Calculated properties

With SG4, we obtain for trigonal ZrHf₂Cu₆As₆ in P3̄1m (remark: doubtful: it includes the strain energy of another functional's geometry) a Cu₂HfAs₂–Cu₂ZrAs₂ mixing energy (P3̄m1 endmembers as reference) of 0.031 meV atom⁻¹.